SrC4O4 (space group I4/mcm)
functional: r²SCAN
modulus of rigidity (G): 30 GPa
elastic modulus (E): 77 GPa